| formula | system | theory | remark | minimum principal value of the onsite force-constant tensor Φ<sub>ii</sub> of the molybdenum atom [eV/Å²] | intermediate principal value of the onsite force-constant tensor Φ<sub>ii</sub> of the molybdenum atom [eV/Å²] | Mo self-force constant along the stiffest principal axis [eV/Å²] |
|---|---|---|---|---|---|---|
| 4H-SiC | Mo<sub>Si</sub> center, 4H, Si(k) site, q = +2 | PBEsol | from a small supercell, whose images affect the defect strongly | 27.9 | 34.3 | 34.3 |